Within DFT (PBEsol), Li2CdSrH6 (P4/mmm) is found to have a mass per unit volume of 3.844 g/cm3, a mean NN distance of 1.929 Å, a cell length a of 3.627 Å, a cell parameter along the c axis of 7.222 Å and an avg. NN distance at the Cd site (12 neighbors) of 2.538 Å.
Sn3GeSi2N8 (Pm, #6) was studied in SevenNet-0 (machine-learned potential), where its G_VRH equals 44.68 GPa, its Hill Young's modulus E_H equals 120.9 GPa, its polycrystalline Poisson's ratio ν (Hill average) equals 0.353, its empirically predicted hardness H_V equals 6.747 GPa, its isotropic aggregate V_P equals 6.272 km/s and its S-wave velocity of the polycrystalline material equals 2.989 km/s.
wurtzite GaSb was studied in DFT (PBE), where its mass per unit volume equals 5.299 g/cm3, its mean NN distance equals 2.688 Å, its cell length a equals 4.381 Å, its cell parameter along the c axis equals 7.220 Å and its avg. NN distance at the Ga site (4 neighbors) equals 2.691 Å. When GaSb (F-43m) is measured, the density is 5.61 g/cm³ (300 K).
ZrCr4N5 (R-3m, #166) was studied in MACE-MPA-0 (machine-learned potential), where its compression modulus equals 188 GPa.
Within GW (G₀W₀@PBE), PbSbAsO6 (P312, #149) is found to have a calculated direct band gap of 4.123 eV.
Within DFT (PBEsol), Pb2TiSnO6 (P4/mmm, #123) is found to have an effective mass of electrons of 0.29 m₀.
Within optB88-vdW, In2GaAl3P6 (P-4m2, #115) (-2% equibiaxial strain in (110)) is found to have a calculated direct band gap of 1.514 eV.
Sr2HfSnO6 (P4/m, #83) (+2% equibiaxial strain in (001)) was studied in DFT (PBEsol), where its ε_zz (z normal to the (001) plane) equals -1.071 %.
ordered AlP0.5As0.5 (Ima2, #46) was studied in PET-OMAD-S (machine-learned potential), where its volume per atom equals 21.6 A^3/atom.
Within DFT (LDA), Ti2Fe4SnC (P4/mmm, #123) (under 10 GPa) (remark: without LO-TO splitting) is found to have a highest-frequency Γ mode without LO–TO splitting of 390 cm-1.
Within PET-OMat-S (machine-learned potential), RhPtCu6 (P-6m2, #187) is found to have a compression modulus of 167 GPa.
Within rev-vdW-DF2, Pb2InVO6 (Pmm2, #25) is found to have a distance from O to its farthest first-shell neighbor of 2.352 Å.